Simulation summary

| crystal | space group | system | functional | theoretical largest energy gap near the Fermi level [eV] | theoretical HOMO-LUMO gap [eV] |
|---|---|---|---|---|---|
| Cs3Ag3P2 | R-3m, No. 166 | Vac_P^0 defect, supercell size: 32 atoms | HSE06 hybrid DFT | 1.534 | 0.000 |